Y2IrCoZn (Imm2) by r2SCAN meta-GGA => density of states within about 0.4 eV of the Fermi level 0.619 states/eV per atom
La2RhPtP2 (P3m1), neutral lanthanum vacancy (V(La)), 54-atom simulation cell by mBEEF => density of states within about 0.4 eV of the Fermi level 0.437 states/eV per atom